[r²SCAN] SnNb₃Ti₄ (P4/mmm, #123) (remark: metallic, and in good metals electrons carry most of the heat): bulk modulus divided by modulus of rigidity = 2.83, longitudinal wave speed cL = 5.18 km/s, transverse wave speed cT = 2.54 km/s, average speed of sound = 2.85 km/s, Debye temperature (ΘD) = 325 K, minimal lattice thermal conductivity (k_min) = 0.84 W/m·K